With r²SCAN+rVV10, we obtain for Na2UPu2S6 in C2/m, no. 12 an energy above the convex hull of 63 meV/atom, an E_coh per atom of 4.95 eV per atom, a calculated density of 5.78 g/cm3 and a DFT+SOC formation energy of -1.843 eV per atom.
Calculations on Ca3Pd2Ga3Ge in P-62m, no. 189 with DFT (r2SCAN) yield an electric field gradient V_zz at Ca of -1.14 ×10²¹ V/m², an asymmetry parameter of the electric field gradient at Ca of 0.97, a Ca quadrupolar coupling constant C_Q (absolute value) of 1.13 MHz, a highest-frequency Ca NQR line of 0.217 MHz, an electric field gradient V_zz at Pd of 13.5 ×10²¹ V/m² and an asymmetry parameter of the electric field gradient at Pd of 0.00.
With DFT (r2SCAN), we obtain for V2S3 in P21/m a b-axis electron effective mass of 2.3 m₀, a conduction-band effective mass at 8° from the c axis of 6.0 m₀ and an electron effective mass at 8° from the normal to the bc plane of 11 m₀.
Calculations on FeNi3 in Pmmm with DFT (r2SCAN) yield a Fe 3d partial density of states at the Fermi level per eV per Fe atom of 0.46 and a Ni 3d partial density of states at the Fermi level per eV per Ni atom of 0.71.
Calculations on DyMoC2 in Pnma, no. 62 with DFT (r2SCAN) yield a ρλ product along the least favorable axis of 26.8 ×10⁻¹⁶ Ω m².
Calculations on Sr3Co2IrO9 in C2 with r²SCAN+U yield an effective hole mass parallel to a of 2.5 m₀ and a m*_h,b of 6.5 m₀.
Calculations on BaCuPuSe3 in Cmcm with r²SCAN+rVV10 yield a volume of 26.3 A^3/atom.
Calculations on LaCoGe in Pnma with DFT (r2SCAN) yield a Co quadrupolar coupling constant C_Q (absolute value) of 44.9 MHz, a highest-frequency Co NQR line of 9.35 MHz, an electric field gradient V_zz at Ge of 2.35 ×10²¹ V/m², an asymmetry parameter of the electric field gradient at Ge of 0.80, a Ge quadrupolar coupling constant C_Q (absolute value) of 11.2 MHz and a highest-frequency Ge NQR line of 1.76 MHz.